Computed values

Task: estimate the LDA result for Bi2AsS3 in P-3m1, No. 164 (P = 1 GPa).
Answer: cell parameter a 4.254 Å, unit-cell parameter c 8.223 Å, ρ 7.588 g/cm^3, mean NN distance 2.788 Å and mean bond length between the As site and its 6 nearest neighbours 2.736 Å

Task: estimate the MACE-MPA-0 (machine-learned potential) result for Pb3SeTe2 in P-3m1, No. 164.
Answer: lowest zone-center optical phonon frequency (negative if imaginary) 31.87 cm⁻¹

Q: What does WC give for a sheet of Zr2MoTiSe8?
A: The net magnetic moment μ is 0.03 μB/atom.

Task: estimate the GGA-PBE result for zinc metagermanate in C2/m, No. 12.
Answer: polycrystalline shear modulus in the Voigt-Reuss-Hill approximation 51.09 GPa, VRH Young's modulus 136.7 GPa, Poisson's ratio from the Hill-averaged bulk and shear moduli 0.337, longitudinal wave velocity of the polycrystalline aggregate 6.076 km s⁻¹ and S-wave velocity of the polycrystalline material 3.010 km s⁻¹